DFT results

Compound & Symmetry & System & Functional & Remark & E$_{f}$ [eV atom⁻¹] \\
\hline
ordered YAgSe$_{0.75}$S$_{0.25}$Te & #8 & - & LDA & doubtful: it includes the strain energy of another functional's geometry & -1.09 \\
ReMo$_{3}$WS$_{10}$ & #8 & two-dimensional structure, 1 layer & HSE06+D3(BJ) & doubtful: it includes the strain energy of another functional's geometry & -0.78 \\
Pb2CdS3 & Imm2 & - & rev-vdW-DF2 & doubtful: it includes the strain energy of another functional's geometry & -0.63 \\
FeZr$_{2}$Si$_{2}$ & #127 & - & LDA & doubtful: it includes the strain energy of another functional's geometry & -0.83 \\
Ga4Se3S & Cm & - & r2SCAN+D3(BJ) & - & -0.71 \\
AgCu$_{3}$Ca$_{4}$Te$_{4}$F$_{4}$ & #121 & - & r²SCAN & - & -2.06 \\
gallium tantalate & #60 & - & r2SCAN+D3(BJ) & - & -2.70 \\
Pd$_{8}$NbTi$_{2}$ & #12 & - & mBEEF & doubtful: it includes the strain energy of another functional's geometry & -0.60 \\
Cu$_{6}$Pt$_{5}$PdNi$_{2}$Co$_{2}$ & #1 & - & PBEsol & - & 0.01 \\
MoNiSrBaO$_{6}$ & #216 & - & AM05 & - & -2.29 \\
Pt$_{6}$CoFe & #225 & - & HSE06 & - & -0.43 \\
GaSc$_{3}$O & #63 & - & r²SCAN & - & -1.67 \\
NiCo$_{2}$Ti$_{2}$Si$_{4}$ & #164 & - & PET-OMat-S (machine-learned potential) & - & -0.53 \\
NiMn$_{3}$ & #194 & - & PBEsol & - & -0.10 \\
CaSbO4 & P-1 & - & MACE-MPA-0 (machine-learned potential) & - & -2.06 \\
Cs2In2As2O & C2/m & - & r²SCAN & - & -0.94 \\